{"formula": "Al3InN6Sc2", "sg": "P-3m1, trigonal", "xc": "GAM", "enthalpy of formation [eV atom⁻¹]": -0.39}
{"formula": "AlCoRuZr", "sg": "F-43m, cubic", "xc": "RPA@PBEsol", "remark": "doubtful: it includes the strain energy of another functional's geometry", "enthalpy of formation [eV atom⁻¹]": -0.61}
{"formula": "FH2K3", "sg": "P-3m1, trigonal", "xc": "PBEsol", "enthalpy of formation [eV atom⁻¹]": -1.06}
{"formula": "Al2Ga2N3P", "sg": "Pmm2, orthorhombic", "xc": "PBEsol", "enthalpy of formation [eV atom⁻¹]": -0.71}